Computed values

We ran RPBE on MnNiP (#189) (+3% equibiaxial strain in (0001), other strain components zero) and found that its density of states within about 0.2 eV of the Fermi level is 0.671 states/eV per atom, its spin polarisation near the Fermi level is -62.00 % and its largest spin moment on one atom is 2.412 μB.
We ran DFT (PBEsol) on TaPbSe2 (P-6m2) (at 1 GPa) and found that its density of states within about 0.2 eV of the Fermi level is 0.411 states/eV per atom, its mean Fermi velocity is 5.011 10⁵ m/s, its Drude plasma energy (mean over directions) is 4.344 eV, its Drude plasma energy (in the basal plane) is 5.048 eV, its Drude plasma energy (along c) is 2.374 eV and its resistivity times mean free path, ρλ (mean over directions) is 18.29 10⁻¹⁶ Ω m².
When Ru$_2$PtNi (#12) (with the lattice vectors of Fe$_2$PtNi) is calculated with RPBE, the density of states within about 0.2 eV of the Fermi level is 1.357 states/eV per atom and the mean Fermi velocity is 3.260 10⁵ m/s.
We ran DFT (PBEsol) on bismuth (Bi) (#229) and found that its density of states within about 0.2 eV of the Fermi level is 0.643 states/eV per atom, its mean Fermi velocity is 13.74 10⁵ m/s and its energy relative to the Pmma structure is 51.91 meV/atom.